Calculated properties

Compound & Functional & Remark & Result \\
\hline
AgInTe$_2$(001) (I$\bar{4}$2d)/InSb(100) (F$\bar{4}$3m) heterojunction, fit 2 & r2SCAN+rVV10 & not checked against measurements & valence band discontinuity ΔE$_v$ (positive if higher in AgInTe$_2$) -0.02 eV; conduction band discontinuity ΔE$_c$ (positive if higher in AgInTe$_2$) 0.49 eV \\
Ge(110) (Fd$\bar{3}$m)/AlInP$_2$(112) (P$\bar{4}$m2) [zincblende (110)] heterojunction, fit 2 & r2SCAN+rVV10 with dielectric-dependent hybrid r2SCAN band edges & not checked against measurements & valence band discontinuity ΔE$_v$ (positive if higher in Ge) 1.33 eV; conduction band discontinuity ΔE$_c$ (positive if higher in Ge) -0.43 eV \\
Pmn21 Cu2MgSiS4(010) on P-4m2 InGaSb2(100) [zincblende (110)] & r2SCAN+rVV10 with HSE06 band edges & - & valence band discontinuity ΔE$_v$ (positive if higher in Cu$_2$MgSiS$_4$) -1.43 eV; conduction band discontinuity ΔE$_c$ (positive if higher in Cu$_2$MgSiS$_4$) 1.56 eV \\
Mg$_3$BN$_3$(10$\bar{1}$0) (P6$_3$/mmc)/Ag$_2$O$_3$(110) (Fdd2) heterojunction & r2SCAN+rVV10 with HSE06 band edges & - & valence band discontinuity ΔE$_v$ (positive if higher in Mg$_3$BN$_3$) 0.94 eV; conduction band discontinuity ΔE$_c$ (positive if higher in Mg$_3$BN$_3$) 1.81 eV \\